Formula & Symmetry & Functional & ΔH_f [eV atom⁻¹] \\
\hline
ScGaAlN3 & P3m1 & PBEsol & -1.2 \\